Computed values

amorphous SiO$_2$ with 4.1 OH/nm², MoO2Cl2 adsorbed on a full inhibitor layer of trimethoxy(propyl)silane (bound by Si(nPr)(OMe)3 + H* → SiC5H13O2* + CH4O; 2.8 per nm²), less one molecule per cell,, surface cell area 1.45 nm² | transition-state theory on ωB97M-V//r2SCAN+rVV10 (remark: not checked against measurements; one patch of a glass that a learned potential made; the slab has a lower form; with estimated vibrations) | Arrhenius activation energy for molecular desorption (400 °C): 0.85 eV | lg(k$_{des}$/s⁻¹), molecular desorption, T = 250 °C: 9.3 | lg(k$_{des}$/s⁻¹), molecular desorption, T = 400 °C: 11.2 | lg(k$_{des}$/s⁻¹), molecular desorption, T = 550 °C: 12.3
amorphous Si$_3$N$_4$ with 4.3×10¹⁴ cm⁻² NH$_2$ and 4.3×10¹⁴ cm⁻² NH, bis(ethylcyclopentadienyl)ruthenium adsorbed on a full inhibitor layer of benzoic acid (bound by PhCOOH + NH2* → C7H5O2* + NH3; 4.3 per nm²), less one molecule per cell,, surface cell area 1.16 nm² | transition-state theory on ωB97M-V//r2SCAN+rVV10 (remark: not checked against measurements; one patch of a glass that a learned potential made; the slab has a lower form; with estimated vibrations) | Arrhenius activation energy for molecular desorption (250 °C): 0.89 eV | lg(k$_{des}$/s⁻¹), molecular desorption, T = 150 °C: 7.6 | lg(k$_{des}$/s⁻¹), molecular desorption, T = 250 °C: 9.7 | lg(k$_{des}$/s⁻¹), molecular desorption, T = 350 °C: 11.0